First-principles data

When the (111) K2GeF6 surface [Fm-3m, No. 225] (14.2 Å slab) is calculated with DFT (PBEsol), the IP is 8.2 eV.
We ran DFT (PBEsol) on the (100) CdHg2STe2 surface [Imm2, No. 44] (4.5 Å slab) and found that its IP is 5.1 eV.